First-principles data

According to ωB97M-V//r²SCAN+rVV10, AlCl3 adsorbed on a full inhibitor layer of (dimethylamino)trimethylsilane (bound by SiMe3(NMe2) + H* → SiC3H9* + C2H7N; 2.8 per nm²), less one molecule per cell, on amorphous SiO₂ surface with an OH density of 4.1 nm⁻² (1.45 nm² periodic slab model) (remark: not checked against measurements; one patch of a glass that a learned potential made; the slab has a lower form) has a molecular adsorption energy (negative if bound) of -1.50 eV.